Simulation summary

Formula	Symmetry	Case	expt.	Method	Remark	Result
intermetallic LaYPd6	P4/mmm	calcium dopant on an yttrium site, 1 in 4	-	DFT-r2SCAN	doubtful	energy of substitution 1.53 eV
NiBa3Sb2O9	P-3m1	tin dopant on an antimony site, 1 in 4	-	DFT-r2SCAN	doubtful: the moment doesn't fit the electron count, so bands are partly filled on this k-mesh	theoretical maximum bandgap in the neighbourhood of the Fermi energy 0.768 eV; theoretical E_gap (HOMO-LUMO) 0.000 eV
ordered Sr0.5Ca0.5CrO4	I-4m2	(100) surface plane, 7.4 Å film	-	DFT-HSE06	-	electron affinity χ 4.15 eV
Fe2MnGeN	I4/mcm	(100) surface, 7.7 Å film	-	DFT-r2SCAN	not the ground state	near-Fermi-level density of states (DOS, window half-width ≈ 0.2 eV) 0.571 states/eV per atom; spin polarization near the Fermi level -36.30 %; largest local magnetic moment (spin contribution) 3.428 μ_B
silver tin selenide Ag4Sn2Se5	R-3m	(10-11) surface plane, 3.6 Å film	-	r2SCAN+D3(BJ)-ATM	-	near-Fermi-level density of states (DOS, window half-width ≈ 0.2 eV) 0.605 states/eV per atom
hafnium chromium silicide HfCrSi	Pnma	(010) surface plane, 3.4 Å film	-	r2SCAN+rVV10	doubtful: it includes the strain energy of another functional's geometry	specific surface energy 2.67 J/m²
intermetallic Nb4Mo8Ir3Rh	Cm	-	-	DFT-HSE06	-	theoretical E_gap 0.00 eV
chalcopyrite CdSiP2	-	-	Debye temperature 282 K (chalcopyrite)	DFT-PBEsol	-	elastic constant C44 54.47 GPa; Voigt-Reuss-Hill Poisson ratio ν_VRH 0.290; vL (polycrystal) 5.854 km s⁻¹; isotropic aggregate VS 3.183 km s⁻¹; Debye temperature derived from elastic moduli 383.7 K
D019 Co3W	-	gold dopant on a cobalt site, 1 in 18	-	r2SCAN+rVV10	doubtful: it includes the strain energy of another functional's geometry	energy of substitution 1.22 eV
Fe5WSi4	-	(110) film, about 8 Å thick (on the ordered crystal's own axes), with Cr for the outermost Fe	-	BEEF-vdW	-	net magnetic moment μ 0.37 Bohr magnetons per atom
intermetallic Ti4AuIn3	P4/mmm	(110) surface plane, 10.4 Å film	-	DFT (LDA)	-	vacuum work function 4.05 eV
Hf2PdGe2	P4/mbm	(100) surface, 6.5 Å film	-	PBEsol+DMFT	-	max. long-lived d moment (PM state) 0.020 μ_B; largest instantaneous d-shell magnetic moment 0.786 μ_B; mass enhancement m*/m 1.006